Simulation summary

Y3Zr7Pt6 (space group No. 189) was studied in r²SCAN, where its E_form equals -0.9 eV/atom.